Simulation summary

Calculations on a Zn atom (with a share of the trapped electrons; neighbours O at 1.99, 2.15 and 2.16 Å; nearest metal Zn at 2.76 Å; 1.79 Å from the defect) at an O vacancy (charge 0; the missing O was bonded to 4 Zn; nearest metals Zn at 1.5 Å, Zn at 1.8 Å, Zn at 1.9 Å, Zn at 2.5 Å and Zn at 3.3 Å) in amorphous gallium zinc oxide with an atomic Ga:Zn ratio of 1:5 with HSE06 on r2SCAN geometries (remark: such values missed their lab check; a learned potential made the glass) yield a nuclear quadrupole coupling constant C_Q of ⁶⁷Zn of 19.5 MHz and a quadrupolar asymmetry parameter ηQ of 0.77.

With HSE06 on r2SCAN geometries, we obtain for a Zn atom (bonded to 4 O; to 5 O without the defect; 2.11 Å from the defect) at an O vacancy (charge +2; the missing O was bonded to 2 Ga and 1 Zn; nearest metals Ga at 2.1 Å, Zn at 2.1 Å, Ga at 2.5 Å, Zn at 2.8 Å and Ga at 3.1 Å) in amorphous Ga-Zn oxide (Ga:Zn = 2:1) (remark: such values missed their lab check; a learned potential made the glass; includes a lasting rearrangement of the glass; the sign means little, as η is near 1) a nuclear quadrupole coupling constant C_Q of ⁶⁷Zn of 20.2 MHz.

Calculations on a Zn atom (bonded to 4 O; 3.52 Å from the defect) at interstitial H (charge -1; as H on metal; nearest metals Zn at 1.6 Å, Zn at 1.7 Å, In at 3.0 Å, Zn at 3.0 Å and In at 3.1 Å) in amorphous In-Zn oxide (In:Zn = 1:3) with LAK on r2SCAN geometries (remark: such values missed their lab check; a learned potential made the glass; the structure isn't a minimum in HSE06; usually not the lowest form at this charge; the sign means little, as η is near 1) yield a nuclear quadrupole coupling constant C_Q of ⁶⁷Zn of -25.6 MHz.

With r²SCAN, we obtain for a Zn atom (bonded to 3 O and 1 H; to 4 O without the defect; 1.75 Å from the defect) at an O vacancy holding one H (charge +1; as H on metal; the missing O was bonded to 4 Zn; nearest metals Zn at 1.9 Å, Zn at 1.9 Å, Zn at 1.9 Å, Zn at 2.2 Å and Ga at 3.4 Å) in amorphous indium gallium zinc oxide with an atomic ratio of In:Ga:Zn = 5:1:6 (remark: such values missed their lab check; a learned potential made the glass) a nuclear quadrupole coupling constant C_Q of ⁶⁷Zn of -21.2 MHz and a quadrupolar asymmetry parameter ηQ of 0.41.

With LAK on r2SCAN geometries, we obtain for a Zn atom (neighbours O at 1.96, 1.98, 2.07 and 2.24 Å; H at 1.68 Å; nearest metal Zn at 2.74 Å; 1.68 Å from the defect) at two interstitial H from a split H2 (charge 0; as one H on metal and a hydroxyl; the metals nearest to either H are Zn at 1.7 Å, Zn at 1.8 Å, Ga at 2.3 Å, Zn at 2.5 Å and In at 2.7 Å) in amorphous indium gallium zinc oxide with an atomic ratio of In:Ga:Zn = 1:3:6 (remark: such values missed their lab check; a learned potential made the glass) a nuclear quadrupole coupling constant C_Q of ⁶⁷Zn of 12.2 MHz and a quadrupolar asymmetry parameter ηQ of 0.83.

Calculations on a Zn atom (bonded to 4 O at 1.91 to 2.03 Å) in amorphous indium zinc oxide with an atomic In:Zn ratio of 1:2 (defect-free, quenched sample 3) with LAK on r2SCAN geometries (remark: such values missed their lab check; a learned potential made the glass) yield a nuclear quadrupole coupling constant C_Q of ⁶⁷Zn of 20.3 MHz.

Calculations on a Zn atom (bonded to 4 O; 3.86 Å from the defect) at interstitial H (charge -1; as a hydroxyl; nearest metals Zn at 2.4 Å, Zn at 2.4 Å, Zn at 2.5 Å, Zn at 2.6 Å and Zn at 2.6 Å) in amorphous indium zinc oxide with an atomic In:Zn ratio of 1:5 with HSE06 on r2SCAN geometries (remark: such values missed their lab check; a learned potential made the glass; it may ionize in a larger cell; metals trap two of the electrons, and in HSE06 such forms are almost never as stable as charge +1; includes a lasting rearrangement of the glass) yield a nuclear quadrupole coupling constant C_Q of ⁶⁷Zn of -16.7 MHz.

With LAK on r2SCAN geometries, we obtain for a Zn atom (bonded to 4 O; 3.34 Å from the defect) at an O vacancy (charge 0; the missing O was bonded to 1 Ga and 2 Zn; nearest metals Zn at 1.6 Å, Zn at 1.6 Å, Ga at 1.6 Å, Zn at 3.3 Å and Zn at 3.4 Å) in amorphous gallium zinc oxide with an atomic Ga:Zn ratio of 1:2 (remark: such values missed their lab check; a learned potential made the glass) a nuclear quadrupole coupling constant C_Q of ⁶⁷Zn of 15.5 MHz.

Calculations on a Zn atom (neighbours O at 1.86, 1.96, 1.97 and 2.11 Å; nearest metal Zn at 2.68 Å; 3.55 Å from the defect) at interstitial H (charge +1; as a hydroxyl; nearest metals Ga at 2.3 Å, In at 2.6 Å, Ga at 2.8 Å, Ga at 2.8 Å and Ga at 2.9 Å) in amorphous indium gallium zinc oxide with an atomic ratio of In:Ga:Zn = 1:2:1 with r²SCAN (remark: such values missed their lab check; a learned potential made the glass) yield a nuclear quadrupole coupling constant C_Q of ⁶⁷Zn of -28.7 MHz and a quadrupolar asymmetry parameter ηQ of 0.69.

Calculations on a Zn atom (bonded to 4 O; 3.30 Å from the defect) at an O vacancy (charge 0; the missing O was bonded to 1 Ga and 2 Zn; nearest metals Zn at 1.6 Å, Ga at 1.6 Å, Zn at 2.1 Å, Zn at 3.3 Å and Ga at 3.3 Å) in amorphous In-Ga-Zn oxide (In:Ga:Zn = 1:1:2) with r²SCAN (remark: such values missed their lab check; a learned potential made the glass; includes a lasting rearrangement of the glass) yield a nuclear quadrupole coupling constant C_Q of ⁶⁷Zn of 21.2 MHz and a quadrupolar asymmetry parameter ηQ of 0.17.

With r²SCAN, we obtain for a Zn atom (bonded to 5 O; to 4 O without the defect; 2.80 Å from the defect) at interstitial H (charge -1; as a hydroxyl; nearest metals Zn at 2.5 Å, Zn at 2.6 Å, In at 2.7 Å, In at 2.7 Å and In at 2.8 Å) in amorphous indium zinc oxide with an atomic In:Zn ratio of 5:1 (remark: such values missed their lab check; a learned potential made the glass; it may ionize in a larger cell; metals trap two of the electrons, and in HSE06 such forms are almost never as stable as charge +1) a nuclear quadrupole coupling constant C_Q of ⁶⁷Zn of 18.9 MHz and a quadrupolar asymmetry parameter ηQ of 0.80.

With LAK on r2SCAN geometries, we obtain for a Zn atom (bonded to 5 O; 2.71 Å from the defect) at interstitial H (charge +1; as a hydroxyl; nearest metals In at 2.5 Å, In at 2.6 Å, Ga at 2.6 Å, Zn at 2.7 Å and In at 2.7 Å) in amorphous indium gallium zinc oxide with an atomic ratio of In:Ga:Zn = 2:1:3 (remark: such values missed their lab check; a learned potential made the glass) a nuclear quadrupole coupling constant C_Q of ⁶⁷Zn of -22.2 MHz.

With HSE06 on r2SCAN geometries, we obtain for a Zn atom (with a share of the trapped electrons; neighbours O at 1.95, 1.98 and 2.08 Å; nearest metal Ga at 2.37 Å; 4.7 Å from the defect) at an O vacancy holding one H (charge -1; as H on metal; the missing O was bonded to 1 Ga and 2 Zn; nearest metals Zn at 1.5 Å, Zn at 2.1 Å, Ga at 2.7 Å, Ga at 2.9 Å and Ga at 3.4 Å) in amorphous gallium zinc oxide with an atomic Ga:Zn ratio of 1:1 (remark: such values missed their lab check; a learned potential made the glass; metals trap two of the electrons) a nuclear quadrupole coupling constant C_Q of ⁶⁷Zn of 17.6 MHz and a quadrupolar asymmetry parameter ηQ of 0.87.

Calculations on a Zn atom (neighbours O at 2.06, 2.07, 2.09 and 2.29 Å; H at 1.74 Å; nearest metal Zn at 2.78 Å; 1.74 Å from the defect) at an O vacancy with one H 2.3 Å away (charge -1; as H on metal; the missing O was bonded to 1 In and 3 Zn; the metals nearest to the vacant site are In at 1.9 Å, Zn at 2.0 Å, Zn at 2.2 Å, Zn at 2.2 Å and In at 3.0 Å) in amorphous In-Zn oxide (In:Zn = 1:1) with HSE06 on r2SCAN geometries (remark: such values missed their lab check; a learned potential made the glass; it may ionize in a larger cell; metals trap two of the electrons, and in HSE06 such forms are almost never as stable as charge +1) yield a nuclear quadrupole coupling constant C_Q of ⁶⁷Zn of -8.6 MHz and a quadrupolar asymmetry parameter ηQ of 0.37.

Calculations on a Zn atom (bonded to 5 O at 1.91 to 2.43 Å) in amorphous InGaZnO4 (cooled at 3 K/ps) (defect-free, quenched sample 6) with LAK on r2SCAN geometries (remark: such values missed their lab check; a learned potential made the glass) yield a nuclear quadrupole coupling constant C_Q of ⁶⁷Zn of -33.4 MHz.

Calculations on a Zn atom (neighbours O at 1.91, 1.92 and 2.02 Å; H at 1.74 Å; nearest metal In at 3.12 Å; 1.74 Å from the defect) at an O vacancy with one H 3.8 Å away (charge -1; as H on metal; the missing O was bonded to 3 In and 1 Zn; the metals nearest to the vacant site are Zn at 1.8 Å, In at 1.8 Å, In at 2.2 Å, Zn at 2.9 Å and In at 3.2 Å) in amorphous indium zinc oxide with an atomic In:Zn ratio of 2:1 with r²SCAN (remark: such values missed their lab check; a learned potential made the glass; it may ionize in a larger cell; metals trap two of the electrons, and in HSE06 such forms are almost never as stable as charge +1) yield a nuclear quadrupole coupling constant C_Q of ⁶⁷Zn of -19.9 MHz and a quadrupolar asymmetry parameter ηQ of 0.70.

Calculations on a Zn atom (bonded to 4 O; 3.63 Å from the defect) at an O vacancy (charge +2; the missing O was bonded to 1 In, 1 Ga and 2 Zn; nearest metals Ga at 2.0 Å, Zn at 2.1 Å, Zn at 2.5 Å, In at 2.7 Å and Ga at 3.5 Å) in amorphous indium gallium zinc oxide with an atomic ratio of In:Ga:Zn = 1:3:2 with r²SCAN (remark: such values missed their lab check; a learned potential made the glass; includes a lasting rearrangement of the glass) yield a nuclear quadrupole coupling constant C_Q of ⁶⁷Zn of 22.5 MHz and a quadrupolar asymmetry parameter ηQ of 0.54.

Calculations on a Zn atom (bonded to 4 O; 3.67 Å from the defect) at an O vacancy with one H 2.2 Å away (charge -1; as H on metal; the missing O was bonded to 1 In and 3 Zn; the metals nearest to the vacant site are Zn at 1.5 Å, In at 1.9 Å, Zn at 2.4 Å, Zn at 2.5 Å and Zn at 3.7 Å) in amorphous indium gallium zinc oxide with an atomic ratio of In:Ga:Zn = 2:1:2 with HSE06 on r2SCAN geometries (remark: such values missed their lab check; a learned potential made the glass; metals trap two of the electrons, and in HSE06 such forms are almost never as stable as charge +1) yield a nuclear quadrupole coupling constant C_Q of ⁶⁷Zn of -23.2 MHz.